- Li4MoO5 [I4]: r²SCAN+U incompressibility 75 GPa
- Ti3Sc2RbN6 [P-3m1, no. 164]: r²SCAN net spin moment 0.00 μB/atom
- SnMg2Se4 [P4122, no. 91], Ag interstitial (Ag(i)): r²SCAN+rVV10 (remark: in a cell of 28 atoms) change in cell volume induced by one extra silver atom 11.9 Å³
- monoclinic WO3 [P21/c], (001) surface: the study of adsorption in HSE06+D4 (starting from r²SCAN's structures) NH3 adsorption energy (HSE06+D4) -1.42 eV
- GaZn5Ir9Si3 [P-6m2, no. 187]: r²SCAN ΔEf -0.25 eV atom⁻¹
- WIn3Tl3O12 [R3, no. 146], neutral O vacancy defect (VO), oxygen chemical potential at its upper limit: r²SCAN formation energy 2.03 eV
- W4NiS8 [R3m, no. 160]: HSE06 calculated bandgap 0.85 eV
- Y2Cu2O3HSeS(0001) surface [R-3m, no. 166]: r²SCAN+D4 work function φ 1.35 eV
- Sc6Rb2S9(0001) surface [P-31m, no. 162]: r²SCAN surface energy per unit area 0.19 J/m^2
- Pt16Ni16Ge6Si24BAs(001) surface [P1, no. 1], slab: large: RPBE H2O adsorption energy using the revised PBE functional of Hammer, Hansen and Nørskov -0.20 eV, NH3 adsorption energy using the revised PBE functional of Hammer, Hansen and Nørskov -0.94 eV, E_ads(H2O) − E_ads(NH3) (RPBE) 0.74 eV
- RuSbS [P21/c, no. 14]: DD-RSH-CAM with spin-orbit coupling calculated bandgap 1.28 eV
- Al6C5 [C2/m]: r²SCAN volume per atom 11.1 Å³/atom